crystal & symmetry & functional & remark & formation energy referenced to the P1 phases of InSe3 and InS3 [meV/atom] \\
\hline
In2Se5S & No. 1 & optB86b-vdW & doubtful: it includes the strain energy of another functional's geometry & -5.971 \\
InSeS2 & P1 & rSCAN & doubtful: it includes the strain energy of another functional's geometry & -0.924 \\